Computed values

[r2SCAN+rVV10 with HSE06 band edges] P42/mnm MoO2(100) on C2/m MgV2O6(001) (remark: this method failed a lab check: a barrier's change between two metals on one substrate): φBn = 2.45 eV, φBp = 1.53 eV